β-Si3N4 (P63/m), Cr on Si's site, charge +1, spin 1/2, about Cs symmetry, nucleus: Si with 4 N at 1.72 to 1.77 Å, 3.06 Å from the atom with the most spin by DD-PBE0 on HSE06 geometries (remark: the isotropic part lacks core polarization) -> ²⁹Si a_iso -10.9 MHz, ²⁹Si anisotropic hyperfine parameter b (with A∥ = a + 2b) -1.37 MHz
elemental silicon, substitutional cadmium, charge +1, spin 3/2, about Td symmetry, nucleus: Si with 4 Si at 2.35 to 2.36 Å, 9.73 Å from the atom with the most spin, mean of 12 alike by hybrid DFT (HSE06) (remark: the isotropic part lacks core polarization) -> ²⁹Si a_iso -0.34 MHz, ²⁹Si anisotropic hyperfine parameter b (with A∥ = a + 2b) -0.47 MHz
4H-SiC (P63mc), Al on Si's site next to interstitial O, 4H polytype, charge 0, spin 1/2, on the quasi-cubic site of Si, about Cs symmetry, nucleus: Si with 1 O at 1.67 Å and 3 C at 1.83 to 1.85 Å, 2.63 Å from the atom with the most spin by hybrid DFT (HSE06) (remark: the isotropic part lacks core polarization) -> ²⁹Si a_iso -46.1 MHz, ²⁹Si anisotropic hyperfine parameter b (with A∥ = a + 2b) -3.75 MHz
low quartz (silicon(IV) oxide), carbon–carbon complex (C_Si–C_O), charge -1, spin 1/2, about C1 symmetry, nucleus: Si with 3 O at 1.63 to 1.66 Å and 1 C at 1.85 Å, 1.85 Å from the atom with the most spin by hybrid DFT (HSE06) (remark: this charge is never the stable one; the isotropic part lacks core polarization) -> ²⁹Si a_iso 46.6 MHz, ²⁹Si anisotropic hyperfine parameter b (with A∥ = a + 2b) -3.34 MHz